Simulation summary

r²SCAN gives a freestanding 0.22 nm thick membrane with (0001) surface orientation, made of Os (P63/mmc, No. 194) (1 monolayer, 300 K, transport along [11-20]) (remark: not checked against measurements; the relaxation wasn't fully converged; magnetic here, unlike the bulk, perhaps spuriously; functionals differ widely on its moments; a lower magnetic state may have been missed) a G_ball/W (ΔEF = -0.2 eV) of 9.39 G₀/nm, a G_ball/W (ΔEF = -0.1 eV) of 9.21 G₀/nm, a G_ball/W (ΔEF = +0.1 eV) of 9.06 G₀/nm and a G_ball/W (ΔEF = +0.2 eV) of 8.74 G₀/nm. RPBE//rev-vdW-DF2 gives the surface reaction Ni(C2H5)Cl_ads → Ni(C2H4)Cl_ads + H_ads on NiAl(110), Al/Ni termination (remark: this method puts whole depositions too far uphill) a ΔrE for separately adsorbed species of -0.13 eV. r²SCAN gives polar orthorhombic ZrO2 (space group 29) with cation-site Ca at 3.12% and compensating O vacancies on 1.56% of the O sublattice (in-plane cell vectors of the polar phase's (001) plane scaled by -2% biaxial strain, own orientation of lowest energy, one special quasi-random Zr31CaO63 cell) (remark: not checked against measurements) an energy above the polar Pca2_1 film of -23.4 meV per formula unit. optB88-vdW//r2SCAN+rVV10 predicts that the reaction Ru(tmm)(CO)3 → Ru(tmm)(CO)2* + CO (Ru(tmm)(CO)3 = tricarbonyl(trimethylenemethane)ruthenium) at a full inhibitor layer of acetylacetone (enol) (bound by Hacac + NH2* → C5H7O2* + NH3; 3.4 per nm²) on amorphous Si3N4 with surface densities of 4.3 NH2 and 4.3 NH per nm² (1.16 nm² supercell) (remark: not checked against measurements; from a constrained structure, not a true saddle; its edge-sharing tetrahedra may be unusually reactive; one patch of a glass that a learned potential made; the slab has a lower form) has a ΔE‡ relative to the separated reactants of 5.75 eV, an activation barrier relative to the adsorbed state of 6.39 eV and a shift of the transition-state energy by the inhibitor, inhibited less uninhibited surface, each at its best site of 5.04 eV.